Calculated properties

bare tetragonal SrTiO3(001), TiO2-ended, ordered monolayer of the carboxylic acid C13H26O2 (R-COOH → RCOO* + H*, R = dodecyl, H* on a surface anion), 1-molecule cell, 3.3 molecules/nm² by BEEF-vdW on rev-vdW-DF2 geometries (remark: not checked against measurements) → reaction energy per molecule relative to the uncoated surface and gas-phase molecules (negative = favorable) -2.67 eV
bare m-ZrO2(-111) surface, ordered monolayer of the carboxylic acid C8H8O2 (R-COOH → RCOO* + H*, R = benzyl, H* on a surface anion), 2-molecule cell, 4.51 molecules/nm² by optB88-vdW on rev-vdW-DF2 geometries (remark: not checked against measurements) → reaction energy per molecule relative to the uncoated surface and gas-phase molecules (negative = favorable) -2.45 eV
bare β-Ga2O3(010), ordered monolayer of the carboxylic acid C7H6O2 (R-COOH → RCOO* + H*, R = phenyl, H* on a surface anion), 4.37 molecules per nm², 3 per cell by rev-vdW-DF2 (remark: not checked against measurements; the uncoated surface has a lower, rebuilt form) → reaction energy per molecule relative to the uncoated surface and gas-phase molecules (negative = favorable) -2.67 eV, areal reaction energy ΔE/A (uncoated surface and gas as reference, ΔE < 0 favorable) -11.7 eV/nm²
pristine Cu(100), ordered monolayer of the alkyne C8H6 (R-C≡CH → RCC* + ½ H2, R = phenyl), 2-molecule cell, 3.94 molecules/nm² by optB88-vdW on rev-vdW-DF2 geometries (remark: not checked against measurements) → reaction energy per molecule relative to the uncoated surface and gas-phase molecules (negative = favorable) -1.46 eV
pristine Al(111), ordered monolayer of the carboxylic acid C13H26O2 (R-COOH → RCOO* + ½ H2, R = dodecyl), 1-molecule cell, 3.63 molecules/nm² by BEEF-vdW on rev-vdW-DF2 geometries (remark: not checked against measurements; a thicker slab binds a little more weakly) → reaction energy per molecule relative to the uncoated surface and gas-phase molecules (negative = favorable) -2.41 eV
bare GaN(10-10) surface, ordered monolayer of the phosphonic acid C12H24F3O3P (R-PO(OH)2 → RPO3H* + H*, R = 12,12,12-trifluorododecyl, H* on a surface anion), 2-molecule cell, 4.06 molecules/nm² by rev-vdW-DF2 (remark: not checked against measurements; protons moved, so the layer isn't quite the equation's product) → reaction energy per molecule relative to the uncoated surface and gas-phase molecules (negative = favorable) -5.17 eV, areal reaction energy ΔE/A (uncoated surface and gas as reference, ΔE < 0 favorable) -21.0 eV/nm²
pristine Rh(111), ordered monolayer of the alkyne C14H26 (R-C≡CH → RCC* + ½ H2, R = dodecyl), 2-molecule cell, 4.6 molecules/nm² by optB88-vdW on rev-vdW-DF2 geometries (remark: not checked against measurements) → reaction energy per molecule relative to the uncoated surface and gas-phase molecules (negative = favorable) -3.21 eV
pristine Ni(111), ordered monolayer of the thiol C12H26S (R-SH → RS* + ½ H2, R = dodecyl), 1-molecule cell, 3.85 molecules/nm² by rev-vdW-DF2 (remark: not checked against measurements) → reaction energy per molecule relative to the uncoated surface and gas-phase molecules (negative = favorable) -2.60 eV, areal reaction energy ΔE/A (uncoated surface and gas as reference, ΔE < 0 favorable) -10.0 eV/nm², surface work function prior to functionalisation 5.37 eV
bare Nb(110), ordered monolayer of the phosphonic acid C6H7O3P (R-PO(OH)2 → RPO3H* + ½ H2, R = phenyl), 4.34 molecules per nm², 2 per cell by optB88-vdW on rev-vdW-DF2 geometries (remark: not checked against measurements) → reaction energy per molecule relative to the uncoated surface and gas-phase molecules (negative = favorable) -3.62 eV
hydroxylated α-Al2O3(0001), with 15.3 bridging OH per nm², ordered monolayer of the silanetriol C11H27NO3Si (O-H* + R-Si(OH)3 → O-Si(OH)2R* + H2O, R = 11-aminoundecyl), 3.41 molecules per nm², 2 per cell by optB88-vdW on rev-vdW-DF2 geometries (remark: not checked against measurements; the silanes aren't cross-linked) → reaction energy per molecule relative to the uncoated surface and gas-phase molecules (negative = favorable) -1.77 eV
bare AlN(10-10) surface, ordered monolayer of the thiol C11H24S (R-SH → RS* + H*, R = undecyl, H* on a surface anion), 2-molecule cell, 4.32 molecules/nm² by r2SCAN+rVV10 on rev-vdW-DF2 geometries (remark: not checked against measurements) → reaction energy per molecule relative to the uncoated surface and gas-phase molecules (negative = favorable) -3.99 eV
bare Au(111), ordered monolayer of the alkyne C14H26 (R-C≡CH → RCC* + ½ H2, R = dodecyl), 4.58 molecules per nm², 1 per cell by BEEF-vdW on rev-vdW-DF2 geometries (remark: not checked against measurements; without the herringbone reconstruction) → reaction energy per molecule relative to the uncoated surface and gas-phase molecules (negative = favorable) -0.01 eV, surface work function prior to functionalisation 5.34 eV
pristine Ta(110), ordered monolayer of the thiol C18H38S (R-SH → RS* + ½ H2, R = octadecyl), 2-molecule cell, 5.21 molecules/nm² by r2SCAN+rVV10 on rev-vdW-DF2 geometries (remark: not checked against measurements) → reaction energy per molecule relative to the uncoated surface and gas-phase molecules (negative = favorable) -4.36 eV, surface work function prior to functionalisation 5.02 eV
bare RuAl(110) surface, ordered monolayer of the thiol C11H22S (R-SH → RS* + ½ H2, R = undec-10-enyl), 2-molecule cell, 5.32 molecules/nm² by BEEF-vdW on rev-vdW-DF2 geometries (remark: not checked against measurements; r2SCAN+rVV10's magnetism here may be an artefact) → reaction energy per molecule relative to the uncoated surface and gas-phase molecules (negative = favorable) -2.18 eV, surface work function prior to functionalisation 4.91 eV
bare rutile SnO2(110), ordered monolayer of the phosphonic acid C12H24F3O3P (R-PO(OH)2 → RPO3H* + H*, R = 12,12,12-trifluorododecyl, H* on a surface anion), 2.33 molecules per nm², 1 per cell by r2SCAN+rVV10 on rev-vdW-DF2 geometries (remark: not checked against measurements; sensitive to the slab's thickness; protons moved, so the layer isn't quite the equation's product) → reaction energy per molecule relative to the uncoated surface and gas-phase molecules (negative = favorable) -5.19 eV
bare RuO2(110) surface, ordered monolayer of the carboxylic acid C5H10O2 (R-COOH → RCOO* + H*, R = butyl, H* on a surface anion), 2-molecule cell, 5.1 molecules/nm² by rev-vdW-DF2 (remark: not checked against measurements; r2SCAN+rVV10's magnetism here may be an artefact; not every molecule is bonded to the surface; protons moved, so the layer isn't quite the equation's product; without spin, though the layer may be magnetic) → reaction energy per molecule relative to the uncoated surface and gas-phase molecules (negative = favorable) -2.06 eV, areal reaction energy ΔE/A (uncoated surface and gas as reference, ΔE < 0 favorable) -10.5 eV/nm²
bare TiN(100) surface, ordered monolayer of the thiol C6H5F9S (R-SH → RS* + ½ H2, R = 1H,1H,2H,2H-perfluorohexyl), 2-molecule cell, 3.2 molecules/nm² by rev-vdW-DF2 (remark: not checked against measurements) → reaction energy per molecule relative to the uncoated surface and gas-phase molecules (negative = favorable) -1.59 eV, areal reaction energy ΔE/A (uncoated surface and gas as reference, ΔE < 0 favorable) -5.1 eV/nm², surface work function prior to functionalisation 3.19 eV
bare ZrN(100) surface, ordered monolayer of the phosphonic acid C8H19O3P (R-PO(OH)2 → RPO3H* + ½ H2, R = octyl), 1-molecule cell, 3.18 molecules/nm² by r2SCAN+rVV10 on rev-vdW-DF2 geometries (remark: not checked against measurements) → reaction energy per molecule relative to the uncoated surface and gas-phase molecules (negative = favorable) -4.77 eV, surface work function prior to functionalisation 2.28 eV
bare monoclinic HfO2(001), ordered monolayer of the sulfonic acid C10H5F17O3S (R-SO3H → RSO3* + H*, R = 1H,1H,2H,2H-perfluorodecyl, H* on a surface anion), 1.9 molecules per nm², 1 per cell by optB88-vdW on rev-vdW-DF2 geometries (remark: not checked against measurements; the surface may rebuild to a lower form; includes a rearrangement of the surface) → reaction energy per molecule relative to the uncoated surface and gas-phase molecules (negative = favorable) -4.37 eV
bare NiAl(110) surface, ordered monolayer of the alkyne C20H38 (R-C≡CH → RCC* + ½ H2, R = octadecyl), 1-molecule cell, 4.33 molecules/nm² by r2SCAN+rVV10 on rev-vdW-DF2 geometries (remark: not checked against measurements) → reaction energy per molecule relative to the uncoated surface and gas-phase molecules (negative = favorable) -2.94 eV, surface work function prior to functionalisation 4.90 eV
clean h-La2O3(0001) surface, ordered monolayer of the sulfonic acid C4H10O3S (R-SO3H → RSO3* + H*, R = butyl, H* on a surface anion), 2-molecule cell, 4.99 molecules/nm² by optB88-vdW on rev-vdW-DF2 geometries (remark: not checked against measurements; includes a rearrangement of the surface) → reaction energy per molecule relative to the uncoated surface and gas-phase molecules (negative = favorable) -2.56 eV
clean rutile TiO2 (110) surface, ordered monolayer of the carboxylic acid C13H23F3O2 (R-COOH → RCOO* + H*, R = 12,12,12-trifluorododecyl, H* on a surface anion), 1-molecule cell, 2.61 molecules/nm² by rev-vdW-DF2 (remark: not checked against measurements; sensitive to the slab's thickness) → reaction energy per molecule relative to the uncoated surface and gas-phase molecules (negative = favorable) -2.62 eV, areal reaction energy ΔE/A (uncoated surface and gas as reference, ΔE < 0 favorable) -6.9 eV/nm²
pristine Pt(111), ordered monolayer of the amine C8H19N (R-NH2 → RNH2*, R = octyl), 1-molecule cell, 3.75 molecules/nm² by BEEF-vdW on rev-vdW-DF2 geometries (remark: not checked against measurements) → reaction energy per molecule relative to the uncoated surface and gas-phase molecules (negative = favorable) -1.13 eV, surface work function prior to functionalisation 5.92 eV
adsorbate-free β-phase Mo2N(001), ordered monolayer of the carboxylic acid C13H26O2 (R-COOH → RCOO* + ½ H2, R = dodecyl), 1-molecule cell, 5.54 molecules/nm² by r2SCAN+rVV10 on rev-vdW-DF2 geometries (remark: not checked against measurements; r2SCAN+rVV10's magnetism here may be an artefact; the uncoated surface has a lower, rebuilt form) → reaction energy per molecule relative to the uncoated surface and gas-phase molecules (negative = favorable) -3.56 eV
clean wurtzite ZnO(10-10), ordered monolayer of the thiol C11H24OS (R-SH → RS* + H*, R = 11-hydroxyundecyl, H* on a surface anion), 1-molecule cell, 2.98 molecules/nm² by rev-vdW-DF2 (remark: not checked against measurements) → reaction energy per molecule relative to the uncoated surface and gas-phase molecules (negative = favorable) -2.79 eV, areal reaction energy ΔE/A (uncoated surface and gas as reference, ΔE < 0 favorable) -8.3 eV/nm²
pristine Ru(0001), ordered monolayer of the thiol C6HF5S (R-SH → RS* + ½ H2, R = pentafluorophenyl), 2-molecule cell, 3.97 molecules/nm² by optB88-vdW on rev-vdW-DF2 geometries (remark: not checked against measurements) → reaction energy per molecule relative to the uncoated surface and gas-phase molecules (negative = favorable) -2.44 eV
pristine Ti(0001), ordered monolayer of the carboxylic acid C7H6O2 (R-COOH → RCOO* + ½ H2, R = phenyl), 2-molecule cell, 3.85 molecules/nm² by optB88-vdW on rev-vdW-DF2 geometries (remark: not checked against measurements; r2SCAN+rVV10's magnetism here may be an artefact; a carboxylate has bent over, and binds through its carbon too; without spin, though the layer may be magnetic) → reaction energy per molecule relative to the uncoated surface and gas-phase molecules (negative = favorable) -5.34 eV
pristine Co(0001), ordered monolayer of the carboxylic acid C8H8O2 (R-COOH → RCOO* + ½ H2, R = benzyl), 1-molecule cell, 3.17 molecules/nm² by r2SCAN+rVV10 on rev-vdW-DF2 geometries (remark: not checked against measurements) → reaction energy per molecule relative to the uncoated surface and gas-phase molecules (negative = favorable) -1.55 eV, surface work function prior to functionalisation 5.14 eV